Calculated properties

According to HISS, Ti on Ga's site with added H near the interface of amorphous Al2O3 on β-Ga2O3(-201) (2.3 Å into the β-Ga2O3 from interface 1) (remark: one site in one model; a metastable level in HSE06; its depth differs with its charge; not checked against measurements) has a transition level above valence band of β-Ga2O3 (0/-1) of 4.31 eV.

According to DFT-r2SCAN, the O_P–Si_In pair in zinc-blende InP (space group No. 216) (charge +2, Cs symmetry, local vibrational mode: the 5th highest of 7 found about its light atoms, in a phonon gap) (remark: its lab check passed, but had no case like this; the defect has a further local mode, which wasn't calculated) has a harmonic wavenumber of 260 cm-1, a harmonic wavenumber (¹⁸O in place of ¹⁶O at the defect's O) of 258 cm-1 and a harmonic wavenumber (³⁰Si in place of ²⁸Si at the defect's Si) of 260 cm-1.